Calculated properties

harmonic transition-state theory on RPBE//rev-vdW-DF2 run on reaction Rh(EtCp)(chd)* → Rh(cyclo[CH2CHCHCHCHCH])(EtCp)* + H* on Rh(111) precovered with 10.2 H per nm², 1.57 nm² cell, chd: 1,3-cyclohexadiene (remark: may be too fast, as any rise to the separated fragments isn't counted; the reactant is unbound in this method, so this means little) finished: log10(kf/s⁻¹) at 200 °C = 5.0, log10(kf/s⁻¹) at 300 °C = 6.4, log10(kf/s⁻¹) at 400 °C = 7.4
r²SCAN run on Mn impurity at the Sigma 3 (111) symmetric tilt boundary about [1-10] in bcc Mo, solute on the Mo site 1.9 Å away from the interface plane, boundary area of 0.69 nm² per solute atom (remark: this method missed its lab check) finished: energy change on moving the solute from a substitutional site in bulk Mo to the segregation site = -0.07 eV